Simulation summary

crystal  space group  case  functional  remark  result
K2Sn2S5  C2/c, #15  positive charge carriers (holes)  HSE06 + SOC  -  Seebeck coefficient S at T = 900 K and doping concentration 1e+18 cm⁻³ 744 μV K⁻¹; Seebeck coefficient S at T = 900 K and doping concentration 1e+19 cm⁻³ 546 μV K⁻¹; Seebeck coefficient S at T = 900 K and doping concentration 1e+20 cm⁻³ 349 μV K⁻¹; Seebeck coefficient S at T = 900 K and doping concentration 1e+21 cm⁻³ 162 μV K⁻¹
CoSF  P2/m, #10  at a temperature of 600 K  r²SCAN  -  median heat-carrier speed in the least thermally conductive direction 2.0 km/s; median τ of heat-carrying phonons along the direction of lowest κ 2.8 ps
Ho3GaO6  Cmc2_1, #36  -  r²SCAN  signs depend on the cell's orientation  linear electrooptic coefficient r33 (electronic only) 0.43 pm/V; linear electrooptic coefficient r23 (electronic only) -0.21 pm/V; linear electrooptic coefficient r51 (electronic only) -0.26 pm/V; linear electrooptic coefficient r13 (electronic only) -0.27 pm/V; linear electrooptic coefficient r42 (electronic only) -0.20 pm/V
tetragonal PbTiO3  P4mm, #99  at a temperature of 300 K  r²SCAN  -  median mean free path of heat-carrying phonons 24 nm; median phonon group velocity (heat-carrying modes) 2.9 km/s; τ_median of heat-conducting phonons 11 ps
CsAlSiO4  Pna2_1, #33  conduction electrons  HSE06 + SOC  -  Seebeck coefficient S at T = 900 K and doping concentration 1e+18 cm⁻³ -527 μV K⁻¹; Seebeck coefficient S at T = 900 K and doping concentration 1e+19 cm⁻³ -331 μV K⁻¹; Seebeck coefficient S at T = 900 K and doping concentration 1e+20 cm⁻³ -150 μV K⁻¹
La3CdAlS7  P6_3, #173  -  r²SCAN  -  frequency of the most intense Raman mode 272 cm-1; percentage share of the strongest Raman line in the spectrum's area 9; Raman efficiency dS/dΩ of the most intense line 130 ×10⁻⁹ per cm per sr; total Raman scattering efficiency S 1600 ×10⁻⁹ per cm per sr; average ion-clamped dielectric constant 6.35
Ba2CuPO  P2_1/m, #11  at a temperature of 300 K  r²SCAN  -  100 × F_cubic/F_harmonic at classical thermal displacements 22; four-phonon scattering as a percentage of all scattering of heat-carrying phonons 7; wave-like tunneling share of κL in percent 6
MgSO4  Cmcm  at 600 K  r²SCAN  -  a-axis lattice thermal conductivity of a single 100 nm grain 5.3 W/m·K; b-axis κph within one 100 nm crystallite 3.2 W/m·K; lattice contribution to the thermal conductivity along c within one grain of size 100 nm 3.2 W/m·K